Computed values

alpha-Tb₂S₃, T/K = 300 | r2SCAN | frequency below which heat is carried in 100 nm grains (50%): 66 cm-1 | frequency below which heat is carried in 100 nm grains (90%): 132 cm-1
Rb3TlO3 in P21/c, holes | HSE06+SOC (remark: The holes are so heavy that they may hop rather than move in bands, which the calculation assumes) | Seebeck coefficient at 900 K (doping 1e+18 per cm³): 845 μV/K | Seebeck coefficient at 900 K (doping 1e+19 per cm³): 647 μV/K | Seebeck coefficient at 900 K (doping 1e+20 per cm³): 449 μV/K | Seebeck coefficient at 900 K (doping 1e+21 per cm³): 252 μV/K
Ti₃NbO₈ in No. 12 | r²SCAN+U | energy of formation: -3.20 eV/atom
BaPr₂In₂O₇ in No. 136 | r2SCAN (remark: without LO-TO splitting) | top optical phonon: 677 cm-1
SrP₂O₆ in No. 14 | r2SCAN | static permittivity: 6.4
CdZn3Se4 in P-4m2 | r²SCAN+SOC | undoped Seebeck coefficient with scattering by density of states (900 K): -821 μV/K
Co₂Al₂Ge in No. 164 | r2SCAN | plasma energy: 4.8 eV | root mean square Fermi speed: 0.45 ×10⁶ m/s | states of both spins at Fermi level: 0.57 per eV per atom | electron phonon coupling lambda: 0.22 | transport electron phonon coupling: 0.24 | phonon energy below which half of the transport coupling lies: 24 meV
CaPO₃ in No. 14 | r2SCAN | highest phonon frequency: 1172 cm-1 | highest longitudinal phonon frequency at gamma: 1171 cm-1 | mean phonon frequency: 447 cm-1 | Debye temperature of the mean phonon frequency: 858 K | widest phonon gap: 222 cm-1 | zero point energy: 83.2 meV/atom
C₆H₁₆Cl₂N₂ in No. 14 | r²SCAN+rVV10 | vibrational free energy (50 K): 245 meV/atom | vibrational free energy (100 K): 244 meV/atom | vibrational free energy (200 K): 238 meV/atom | vibrational free energy (298 K): 230 meV/atom | vibrational free energy (600 K): 190 meV/atom | vibrational free energy (1000 K): 103 meV/atom
Bi₆VO₈(PO₄)₂ in No. 5 | r²SCAN+U | spontaneous polarisation: 31.3 μC/cm² | switching barrier upper bound: 5.6 meV/atom
TbCr₄Al₈ in No. 139 | r2SCAN | percent change of axes for 1 percent of volume (a): 0.31 | percent change of axes for 1 percent of volume (c): 0.38
BaSrYNbO6 in F-43m | r2SCAN (remark: has imaginary modes; without LO-TO splitting) | top optical phonon: 832 cm-1